Simulation summary

According to r²SCAN molecular dynamics, the recoil ejection of SiI from the surface of Si(100)-(2×1), with one H on each dimer atom, then modified (H replaced by I: 3.4 per nm²) (kick along the outward normal to the group SiI as a whole, which has 3 Si-Si bonds to the surface and whose Si lies 2.27 Å below the highest atom, 1.18 nm² cell at 0 K) (remark: this method missed its lab check on differences between elements' cohesive energies; a weaker kick already tears the group apart; the threshold for a recoil of one of its atoms alone could be quite different) has a threshold recoil energy (at which the Si leaves as Si) of 30.4 eV.
At the r²SCAN molecular dynamics level, the recoil ejection of Mo from the surface of bare Mo(100) slab (outward normal kick, outermost Mo site with 9 Mo-Mo bonds to the surface, 0.79 nm² surface cell at 0 K) (remark: this method missed its lab check on differences between elements' cohesive energies) shows a recoil ejection threshold of 6.59 eV and a recoil threshold in units of the frozen-atom removal energy of 1.03.
At the r²SCAN molecular dynamics level, the recoil ejection of F from the surface of α-cristobalite SiO2(101) with 4.9 F per nm² (kick 50° from the outward normal at a random open azimuth to the F atom, which has 1 F-Si bond to the surface and is outermost, 1.63 nm² cell at 0 K) (remark: not checked against measurements; a weaker kick sends it skimming sideways, and might free it in the end) shows a recoil ejection threshold of 8.66 eV and a recoil threshold in units of the frozen-atom removal energy of 1.23.
At the r²SCAN molecular dynamics level, the recoil ejection of Al from the surface of clean Al(111) surface after addition of 14.5 O/nm² (θ = 0° kick along the outward normal to Al, anchored by 9 Al-Al and 3 Al-O bonds, 0.72 Å below the highest atom, 0.83 nm² cell, 0 K) (remark: this method missed its lab check on differences between elements' cohesive energies) shows a recoil ejection threshold of 9.98 eV and a recoil threshold in units of the frozen-atom removal energy of 1.24.
At the r²SCAN molecular dynamics level, the recoil ejection of In from the surface of surface of amorphous InGaZnO$_{4}$, initially bare, where 7.7 O per nm² are each replaced by 2 F (0 K, 1.16 nm² cell, In kicked outward along the normal, 2 In-O and 4 In-F bonds to the surface, 1.78 Å below the topmost atom) (remark: not checked against measurements; may be off, as the trajectory didn't conserve energy well; it passes close to another atom; a learned potential made the glass) shows a critical recoil energy for the In to be ejected as InF$_{3}$ of 8.49 eV.
At the r²SCAN molecular dynamics level, the recoil ejection of F from the surface of monoclinic HfO$_{2}$(-111), OH-terminated with 2.3 terminal and 2.3 bridging groups per nm², to which 0.8 HF per nm² were added (primary knock-on atom F, 0.16 Å deeper than the outermost atom, 1 F–Hf bond to the slab, directed along the normal toward vacuum, 1.31 nm² cell, 0 K) (remark: not checked against measurements; it probably comes clear as an ion, and the cost of making it neutral is counted) shows a recoil ejection threshold of 7.84 eV and a recoil threshold in units of the frozen-atom removal energy of 1.09.
According to r²SCAN molecular dynamics, the recoil ejection of O from the surface of clean Cu(111) surface after addition of 9.1 O/nm² (PKA: outermost O with 3 O–Cu bonds to the surface, direction: outward normal, cell: 0.66 nm², temperature: 0 K) (remark: this method missed its lab check on differences between elements' cohesive energies) has a recoil ejection threshold of 6.74 eV and a recoil threshold in units of the frozen-atom removal energy of 1.06.
According to r²SCAN molecular dynamics, the recoil ejection of H from the surface of Si0.5Ge0.5(100)-(2×1), with one H on each dimer atom, then modified (added HF: 4.9 per nm²) (kick along the outward normal to the H atom, which has 1 H-Ge bond to the surface and lies 0.91 Å below the highest atom, 1.22 nm² cell at 0 K) (remark: not checked against measurements) has a recoil ejection threshold of 3.77 eV and a recoil threshold in units of the frozen-atom removal energy of 1.10.
According to r²SCAN molecular dynamics, the recoil ejection of B from the surface of free monolayer of h-BN (kick 25° from the outward normal at a random open azimuth to the B atom, which has 3 B-N bonds to the surface and is outermost, 4.06 nm² cell at 0 K) has a recoil ejection threshold of 20.7 eV and a recoil threshold in units of the frozen-atom removal energy of 1.22.
According to r²SCAN molecular dynamics, the recoil ejection of C from the surface of bare diamond(100), with symmetric dimers (2×1) (outward normal kick, outermost C site with 3 C-C bonds to the surface, 1.01 nm² surface cell at 0 K) (remark: this method missed its lab check on differences between elements' cohesive energies) has a recoil ejection threshold of 12.7 eV.
According to r²SCAN molecular dynamics, the recoil ejection of F from the surface of initially bare TiN(100), then modified (N replaced by 3 F: 1.4 per nm²) (kick along the outward normal to the F atom, which has 5 F-Ti bonds to the surface and lies 2.01 Å below the highest atom, 0.71 nm² cell at 0 K) (remark: not checked against measurements; the fragment may still share charge with the slab where its flight was stopped) has a recoil ejection threshold of 9.85 eV and a recoil threshold in units of the frozen-atom removal energy of 1.69.